crystal & symmetry & system & method & remark & result \\
\hline
Tl2SBr2Cl4 & I4/mmm & - & DFT (LDA) & doubtful: the cell and its end members may not have kept one structure & Tl2SCl6–Tl2SBr6 mixing energy (Fm-3m endmembers as reference) 1.801 meV atom⁻¹ \\
Ac4N2O2BrCl & No. 21 & - & DFT (LDA) & doubtful & electron band mass 0.35 m0 \\
TiNi6In & No. 123 & on the lattice of VNi6In & hybrid DFT (HSE06) & - & DOS within ~0.2 eV of EF 0.511 states/eV per atom \\
AlY4Ga3 & No. 123 & - & PET-OMat-S (machine-learned potential) & - & polycrystalline shear modulus in the Voigt-Reuss-Hill approximation 27.64 GPa; Young's modulus (Voigt–Reuss–Hill average) 72.62 GPa; elastic modulus C11 125.3 GPa; elastic modulus C12 10.06 GPa; elastic modulus C13 59.30 GPa; elastic modulus C33 76.26 GPa \\
Cu3AlNi2O6 & No. 12 & - & HSE03 & - & magnetic moment 0.17 μB/atom \\
Hf3GeSn2 & No. 156 & - & DFT (LDA) & - & DOS within ~0.2 eV of EF 0.701 states/eV per atom \\
LiCd2InTe3Se & No. 8 & - & PET-MAD-S 1.6+D3(BJ) (machine-learned potential) & - & polycrystalline shear modulus in the Voigt-Reuss-Hill approximation 13.39 GPa; Young's modulus (Voigt–Reuss–Hill average) 35.61 GPa; ω_max(Γ) of the simulation cell 354.2 cm^-1; LiCd2InTe4–LiCd2InSe4 mixing energy (I-42m endmembers as reference) 6.458 meV atom⁻¹; Voigt-Reuss-Hill Poisson ratio ν_VRH 0.330; longitudinal wave velocity of the polycrystalline aggregate 3.151 km s⁻¹ \\
K4Be4AsP3 & No. 44 & - & PET-MAD-S 1.6 (machine-learned potential) & - & volume 21.2 Å3/atom \\
LiZnPO4 & I-4 & - & EV93 & - & mean electronic dielectric constant ε∞ 2.595; zero-frequency electronic refractive index (directional average) 1.611; optical birefringence (extraordinary minus ordinary) 0.018 \\
TiNbCoSi2 & I-4m2 & - & DFT (r2SCAN) & without LO-TO splitting & ω_max(Γ) 547 cm^-1 \\
TiNbSi & No. 129 & - & DFT (LDA) & - & DOS within ~0.2 eV of EF 0.603 states/eV per atom \\
ScRhSi & No. 189 & - & SevenNet-l3i5 (machine-learned potential) & - & bulk modulus K 155 GPa \\